Computed values

orthorhombic RbKAg2 in Cmcm, no. 63 by r²SCAN+rVV10 -> ΔH_f 0.10 eV per atom